HSE06 predicts that rhombohedral AgBC4PN3 [R3m, #160] (remark: doubtful: it includes the strain energy of another functional's geometry) has an enthalpy of mixing ΔH_mix from the P-43m end members AgBC4N4 and AgBC4P4 of -23.00 meV per atom.